First-principles data

amorphous ternary oxide containing indium and zinc in a mole ratio of 1 to 3, O atom (bonded to 1 In and 3 Zn at 1.97 to 2.13 Å), defect-free, quenched sample 6 | LAK on r2SCAN geometries (remark: such values missed their lab check; a learned potential made the glass) | ¹⁷O quadrupole coupling constant (C_Q): 1.98 MHz
amorphous In-Ga oxide (In:Ga = 2:1), O atom (bonded to 2 In and 1 Ga; to 3 In and 1 Ga without the defect; 2.30 Å from the defect) at an O vacancy (charge 0; the missing O was bonded to 4 In; nearest metals In at 1.8 Å, In at 2.1 Å, In at 2.3 Å, In at 2.7 Å and Ga at 3.7 Å) | LAK on r2SCAN geometries (remark: such values missed their lab check; a learned potential made the glass) | ¹⁷O quadrupole coupling constant (C_Q): 4.66 MHz
amorphous In-Ga-Zn oxide (In:Ga:Zn = 2:1:1), O atom (bonded to 2 In, 1 Ga and 1 Zn; 2.57 Å from the defect) at an O vacancy holding one H (charge -1; as H on metal; the missing O was bonded to 1 In, 1 Ga and 1 Zn; nearest metals Ga at 1.5 Å, In at 1.9 Å, Zn at 2.4 Å, Ga at 3.4 Å and Ga at 3.6 Å) | r²SCAN (remark: such values missed their lab check; a learned potential made the glass; it may ionize in a larger cell; metals trap two of the electrons, and in HSE06 such forms are almost never as stable as charge +1) | ¹⁷O quadrupole coupling constant (C_Q): -2.38 MHz | quadrupole asymmetry parameter η: 0.53
amorphous InGaZnO_x (In/Ga/Zn molar ratio 2/1/3), O atom (bonded to 1 In, 1 Ga and 1 Zn; 3.33 Å from the defect) at an O vacancy holding one H (charge +1; as H on metal; the missing O was bonded to 2 In and 2 Zn; nearest metals Zn at 2.0 Å, In at 2.1 Å, In at 2.4 Å, Zn at 2.5 Å and Zn at 3.5 Å) | HSE06 on r2SCAN geometries (remark: such values missed their lab check; a learned potential made the glass) | ¹⁷O quadrupole coupling constant (C_Q): 3.27 MHz
amorphous InGaZnO$_4$, O atom (bonded to 1 In, 2 Ga and 1 Zn; 3.36 Å from the defect) at an O vacancy with one H 2.3 Å away (charge +1; as H on metal; the missing O was bonded to 1 In, 1 Ga and 2 Zn; the metals nearest to the vacant site are Ga at 2.0 Å, Zn at 2.2 Å, Zn at 2.4 Å, In at 3.0 Å and Ga at 3.1 Å) | r²SCAN (remark: such values missed their lab check; a learned potential made the glass; the sign means little, as η is near 1) | ¹⁷O quadrupole coupling constant (C_Q): 1.96 MHz | quadrupole asymmetry parameter η: 0.92
amorphous InGaZnO_x (In/Ga/Zn molar ratio 4/1/1), O atom (neighbours Zn at 2.03 Å (which has 5 O), In at 2.05 Å (4 O), In at 2.11 Å (4 O); 2.75 Å from the defect) at an O vacancy holding two H (charge 0; as two H on metals; the missing O was bonded to 4 In; nearest metals In at 2.1 Å, In at 2.2 Å, In at 2.3 Å, In at 2.4 Å and Ga at 3.2 Å) | LAK on r2SCAN geometries (remark: such values missed their lab check; a learned potential made the glass) | ¹⁷O quadrupole coupling constant (C_Q): 5.37 MHz | quadrupole asymmetry parameter η: 0.34
amorphous ternary oxide containing indium and zinc in a mole ratio of 2 to 1, O atom (bonded to 4 In; 3.72 Å from the defect) at an O vacancy (charge +2; the missing O was bonded to 3 In; nearest metals In at 2.3 Å, In at 2.7 Å, In at 2.8 Å, Zn at 2.9 Å and Zn at 3.0 Å) | LAK on r2SCAN geometries (remark: such values missed their lab check; a learned potential made the glass; includes a lasting rearrangement of the glass) | ¹⁷O quadrupole coupling constant (C_Q): 2.27 MHz
amorphous In-Ga-Zn oxide (In:Ga:Zn = 1:4:1), O atom (bonded to 2 Ga; 2.99 Å from the defect) at an O vacancy (charge +2; the missing O was bonded to 2 Ga and 1 Zn; nearest metals Ga at 2.1 Å, Ga at 2.4 Å, Ga at 2.8 Å, Ga at 3.0 Å and Zn at 3.2 Å) | HSE06 on r2SCAN geometries (remark: such values missed their lab check; a learned potential made the glass; the sign means little, as η is near 1) | ¹⁷O quadrupole coupling constant (C_Q): 4.96 MHz
amorphous ternary oxide containing gallium and zinc in a mole ratio of 1 to 2, O atom (bonded to 1 Ga and 2 Zn; 2.77 Å from the defect) at an O vacancy with one H 4.0 Å away (charge -1; as H on metal; the missing O was bonded to 1 Ga and 2 Zn; the metals nearest to the vacant site are Zn at 1.4 Å, Zn at 1.7 Å, Ga at 2.1 Å, Ga at 3.1 Å and Zn at 3.2 Å) | HSE06 on r2SCAN geometries (remark: such values missed their lab check; a learned potential made the glass; metals trap two of the electrons, and in HSE06 such forms are almost never as stable as charge +1) | ¹⁷O quadrupole coupling constant (C_Q): -3.01 MHz
amorphous ternary oxide containing gallium and zinc in a mole ratio of 2 to 1, O atom (bonded to 3 Ga at 1.84 to 1.90 Å), defect-free, quenched sample 8 | r2SCAN with semicore states (remark: such values missed their lab check; a learned potential made the glass) | ¹⁷O quadrupole coupling constant (C_Q): 4.36 MHz
amorphous InGaZnO_x (In/Ga/Zn molar ratio 3/1/1), O atom (bonded to 2 In and 1 Ga; 2.44 Å from the defect) at an O vacancy holding one H (charge -1; as H on metal; the missing O was bonded to 4 In; nearest metals In at 2.1 Å, In at 2.1 Å, In at 2.5 Å, In at 2.6 Å and In at 2.8 Å) | LAK on r2SCAN geometries (remark: such values missed their lab check; a learned potential made the glass; it may ionize in a larger cell; metals trap two of the electrons, and in HSE06 such forms are almost never as stable as charge +1) | ¹⁷O quadrupole coupling constant (C_Q): 4.59 MHz
amorphous In-Ga-Zn oxide (In:Ga:Zn = 1:3:2), O atom (bonded to 1 Ga and 2 Zn at 1.82 to 1.99 Å) (the higher in coupling of 2 such), defect-free, quenched sample 6 | LAK on r2SCAN geometries (remark: such values missed their lab check; a learned potential made the glass) | ¹⁷O quadrupole coupling constant (C_Q): 4.06 MHz
amorphous In-Ga-Zn oxide (In:Ga:Zn = 1:1:4), O atom (bonded to 4 Zn; 3.24 Å from the defect) at an O vacancy (charge 0; the missing O was bonded to 4 Zn; nearest metals Zn at 1.6 Å, Zn at 1.7 Å, Zn at 1.8 Å, Zn at 1.8 Å and Ga at 3.5 Å) | LAK on r2SCAN geometries (remark: such values missed their lab check; a learned potential made the glass) | ¹⁷O quadrupole coupling constant (C_Q): 2.13 MHz
amorphous InGaZnO_x (In/Ga/Zn molar ratio 2/3/1), O atom (bonded to 2 In and 2 Ga; 2.89 Å from the defect) at interstitial H (charge +1; as a hydroxyl; nearest metals Ga at 2.4 Å, Ga at 2.5 Å, In at 2.7 Å, Ga at 2.9 Å and Ga at 3.0 Å) | r²SCAN (remark: such values missed their lab check; a learned potential made the glass) | ¹⁷O quadrupole coupling constant (C_Q): 3.14 MHz | quadrupole asymmetry parameter η: 0.35
amorphous InGaZnO_x (In/Ga/Zn molar ratio 10/1/1), O atom (bonded to 4 In at 2.09 to 2.25 Å), defect-free, quenched sample 7 | r2SCAN with semicore states (remark: such values missed their lab check; a learned potential made the glass) | ¹⁷O quadrupole coupling constant (C_Q): -3.65 MHz
amorphous InGaZnO_x (In/Ga/Zn molar ratio 1/2/1), O atom (bonded to 1 In and 2 Ga at 1.85 to 2.11 Å), defect-free, quenched sample 7 | r2SCAN with semicore states (remark: such values missed their lab check; a learned potential made the glass) | ¹⁷O quadrupole coupling constant (C_Q): 4.79 MHz